Computed values

Task: estimate the r2SCAN+rVV10 result for the reaction O-[C4H12NSi]* + MoF6 → O-MoF5* + [C4H12NSi]F at a full inhibitor layer of bis(dimethylamino)dimethylsilane (bound by SiMe2(NMe2)2 + H* → SiC4H12N* + C2H7N; 2.1 per nm²) on OH-terminated amorphous SiO2 (4.1 OH nm⁻²) (1.45 nm² cell) (remark: one patch of a glass that a learned potential made; the slab has a lower form).
Answer: d(Si–F) of the reacting pair at the TS 1.80 angstrom, d(Mo–O) of the reacting pair at the TS 2.09 angstrom, d(Si–O) of the reacting pair at the TS 2.09 angstrom and d(Mo–F) of the reacting pair at the TS 2.09 angstrom

Q: What does r2SCAN+rVV10 give for the reaction O-[C4H12NSi]* + WF6 → O-WF5* + [C4H12NSi]F at a full inhibitor layer of bis(dimethylamino)dimethylsilane (bound by SiMe2(NMe2)2 + H* → SiC4H12N* + C2H7N; 1.8 per nm²) on OH-terminated amorphous Al2O3 (7.2 OH nm⁻²) (1.11 nm² cell) (remark: an unconfirmed saddle; one patch of a glass that a learned potential made; the slab has a lower form)?
A: The d(Si–F) of the reacting pair at the TS is 1.92 angstrom, the d(W–O) of the reacting pair at the TS is 1.87 angstrom, the d(Si–O) of the reacting pair at the TS is 1.86 angstrom and the d(W–F) of the reacting pair at the TS is 2.08 angstrom.